Simulation summary

Q: What does harmonic transition-state theory on RPBE//rev-vdW-DF2 give for the elementary step CH2C(C)O* + * → CH2* + CCO* on Ru(10-11)?
A: The log10 of the forward rate constant in s⁻¹ (200 °C) is 10.3, the log10 of the forward rate constant in s⁻¹ (300 °C) is 11.0, the log10 of the forward rate constant in s⁻¹ (400 °C) is 11.5 and the log10 of the backward rate constant in s⁻¹ (300 °C, per site at unit coverages) is 3.6.

Task: estimate the harmonic transition-state theory on rev-vdW-DF2 result for BN(CH3)2(ads) → N(CH3)2(ads) + B(ads) on the Mo(110) surface (remark: this method missed its lab check on barriers).
Answer: log10 of the forward rate constant in s⁻¹ (200 °C) -1.3, log10 of the forward rate constant in s⁻¹ (300 °C) 1.2, log10 of the forward rate constant in s⁻¹ (400 °C) 2.9 and log10 of the backward rate constant in s⁻¹ (300 °C, per site at unit coverages) 5.1